Within r2SCAN+rVV10, amorphous Hf79Si21 oxynitride with 7% N (remark: a learned potential made the glass; this method failed its lab check; its conductivities tend to be low) is found to have a κ_AF at 100 K of 0.369 W m⁻¹ K⁻¹, a κ_AF at 150 K of 0.504 W m⁻¹ K⁻¹, a κ_AF at 200 K of 0.608 W m⁻¹ K⁻¹, a κ_AF at 250 K of 0.686 W m⁻¹ K⁻¹, a κ_AF at 400 K of 0.818 W m⁻¹ K⁻¹ and a κ_AF at 500 K of 0.861 W m⁻¹ K⁻¹.